SevenNet-0 (machine-learned potential) gives a neutral Cu vacancy (next to 8 Au and 4 Cu) in Au4Cu3In (C2/m) (32-atom cell, from the pure elements) (remark: doubtful: it relaxed to a cell whose proportions differ from the given one's by over 8%) a formation energy of 0.22 eV.
PET-OMat-S (machine-learned potential) predicts that neutral antisite Ag on the Pt sublattice (site 2 of 3) in Ag1 Pt5 Zn4 (P4/mmm, tetragonal) (40-atom cell, from the pure elements) has a formation energy of 0.82 eV.
HSE predicts that a neutral B vacancy in CaB2SnO6 (R-3) (40-atom cell, from the pure elements) (remark: doubtful: it includes the strain energy of another functional's geometry) has a formation energy of 11.23 eV.
MACE-MPA-0 (machine-learned potential) predicts that a neutral Y vacancy (site 5 of 5) in LaY14Zr (P4/mmm) (32-atom cell, from the pure elements) has a formation energy of 1.69 eV.
r²SCAN gives the neutral As vacancy in As2 Cu3 Fr3 (R-3m, rhombohedral) (32-atom cell, from the pure elements) a formation energy of 3.02 eV.
MACE-MPA-0 (machine-learned potential) predicts that neutral antisite La on the Ca sublattice in Ca1 La3 Pt2 (Pmc21, orthorhombic) (24-atom cell, from the pure elements) has a formation energy of -0.07 eV.
r2SCAN+D3(BJ)-ATM+SOC predicts that the neutral S vacancy (2-fold site) in Ge2 S2 Te1 (Cc, monoclinic) (30-atom cell, from the pure elements) (remark: doubtful: it includes the strain energy of another functional's geometry) has a formation energy of 1.39 eV.
DFT-LDA predicts that the neutral O interstitial in B1 Co1 N1 Sc1 (P4/nmm, tetragonal) (32-atom cell, from the pure elements) (remark: doubtful: it includes the strain energy of another functional's geometry) has a formation energy of 0.48 eV.